When Sr2MoWO8 (I-4) is calculated with DFT (r2SCAN), the hole mass (harmonic mean over directions) is 2.527 m_e, the highest zone-centre vibration of the computed cell is 930.7 cm⁻¹ and the energy of mixing from SrWO4 and SrMoO4 in the I41/a structure is 0.146 meV/atom.
When lithium aluminum diselenide (LiAlSe2) (R-3m) is calculated with BEEF-vdW, the lowest optical phonon at the zone centre (negative if imaginary) is 100.1 cm⁻¹.
When Sr2H2BrI (P4mm) is calculated with DFT (PBEsol), the elastic constant C13 is 21.67 GPa, the elastic constant C33 is 27.60 GPa, the elastic constant C44 is 21.21 GPa, the Poisson's ratio (Hill average) is 0.238, the longitudinal speed of sound in a polycrystal is 3.414 km/s and the transverse speed of sound in a polycrystal is 2.003 km/s.
When Sc3Pd2Ni (P4/mmm) (-3% uniaxial strain along [110]) is calculated with hybrid DFT (HSE06), the volume is 17.0 Å³ per atom.
We ran DFT (PBEsol) on MoPt2Ag (P4/mmm) (remark: doubtful) and found that its resistivity at 300 K is 12.2 μΩ cm.
When scandium orthotantalate (ScTaO4) (Cmmm) is calculated with SG4, the lowest optical phonon at the zone centre (negative if imaginary) is 46.69 cm⁻¹, the mean electronic relative permittivity is 5.318 and the long-wavelength refractive index (mean over directions) is 2.306.
We ran PET-OMAD-S (machine-learned potential) on ZrAuIn (P-6m2) and found that its volume is 19.7 Å³ per atom.
When Na2AlInH8 (Amm2) is calculated with PBEsol+SOC (remark: doubtful: it includes the strain energy of another functional's geometry), the energy of mixing from NaInH4 and NaAlH4 in the Cmcm structure is 1.952 meV/atom.
We ran DFT (LDA) on In2GaAlSe4 (C2) (+3% biaxial strain in the (001) plane) and found that its theoretical smallest direct gap is 1.564 eV.
We ran DFT (r2SCAN) on KLuSe2 (P-3m1) (-2% biaxial strain in the (10-10) plane) and found that its static dielectric constant is 11.0.
We ran optPBE-vdW on stannous selenide (SnSe) (P6_3mc) and found that its formation energy is -0.41 eV per atom. Experiment gives SnSe (Pnma) a formation enthalpy of -94.1 kJ/mol, or -0.488 eV/atom (298 K).
When LaFeF6 (Fm-3m) is calculated with DFT (r2SCAN), the theoretical band gap is 2.77 eV.
When Ba2B2S5 (P1) is calculated with DFT (PBEsol), the volume is 27.5 Å³ per atom.
We ran DFT (r2SCAN) on Y6AlCr2N3 (C2/m) (remark: not the ground state) and found that its net magnetic moment is 0.55 μB per atom.
When Cd3Zn3SeTe5 (P3m1) (+2% uniaxial strain along [0001]) is calculated with DFT (LDA) (remark: doubtful: the gap is so narrow that the bands may be crossed or inverted), the theoretical band gap is 0.03 eV.
We ran DFT (PBEsol) on LiMgBi (R-3m) and found that its formation energy is -0.43 eV per atom.